Simulation summary

SCAN run on TiSnSe4 (space group Imma, no. 74) finished: mean density of states in a window of roughly ±0.4 eV centred on EF = 0.262 states/eV per atom
r2SCAN meta-GGA run on Nb2CN (space group R-3m, no. 166) finished: mean density of states in a window of roughly ±0.4 eV centred on EF = 0.294 states/eV per atom
GFN1-xTB (tight binding) run on Chevrel-phase Mo6PbS8 finished: mean density of states in a window of roughly ±0.4 eV centred on EF = 0.622 states/eV per atom
DFT (PBE) run on TiVO4 (space group Pc, no. 7), +0.5% [001] uniaxial strain finished: mean density of states in a window of roughly ±0.4 eV centred on EF = 0.345 states/eV per atom, spin polarization ratio near the Fermi energy = 89.91 %, max. atomic spin moment ms = 0.750 μB, strain energy Es = 0.142 meV atom⁻¹, uniaxial tensile stress (negative in compression) = 1.002 GPa
r2SCAN meta-GGA run on In3Na5O4 (space group Cmmm, no. 65) finished: mean density of states in a window of roughly ±0.4 eV centred on EF = 0.259 states/eV per atom
TPSS run on InB7P8 (space group Pmm2, no. 25) finished: mean density of states in a window of roughly ±0.4 eV centred on EF = 0.082 states/eV per atom
r2SCAN meta-GGA run on TaVNbCN2 (space group Amm2, no. 38), +3% (010) biaxial strain finished: mean density of states in a window of roughly ±0.4 eV centred on EF = 0.284 states/eV per atom, strain energy Es = 33.00 meV atom⁻¹, average in-plane normal stress (+ tensile, − compressive) = 15.68 GPa
GFN1-xTB (tight binding) run on TaW3S8 (space group Pmm2, no. 25), -1% (010) biaxial strain finished: mean density of states in a window of roughly ±0.4 eV centred on EF = 0.351 states/eV per atom, strain energy Es = 2.406 meV atom⁻¹, average in-plane normal stress (+ tensile, − compressive) = -2.362 GPa
DFT (PBEsol) run on NbRuS4 (space group P21/c), at 5 GPa finished: mean density of states in a window of roughly ±0.4 eV centred on EF = 0.545 states/eV per atom
DFT (PBEsol) run on Ti8C5 (space group R-3m, no. 166), -0.5% (11-20) biaxial strain finished: mean density of states in a window of roughly ±0.4 eV centred on EF = 0.498 states/eV per atom, strain energy Es = 0.722 meV atom⁻¹, average in-plane normal stress (+ tensile, − compressive) = -1.991 GPa
DFT (PBEsol) run on Li4Fe4As3Bi (space group P4mm, no. 99), opposite spins on successive (100) layers finished: mean density of states in a window of roughly ±0.4 eV centred on EF = 0.525 states/eV per atom, max. atomic spin moment ms = 1.471 μB, energy relative to the ferromagnetically initialized state = -59.16 meV per Fe atom
DFT-LDA run on CoNiSi4 (space group R-3m, no. 166), -1% (10-10) biaxial strain finished: mean density of states in a window of roughly ±0.4 eV centred on EF = 0.205 states/eV per atom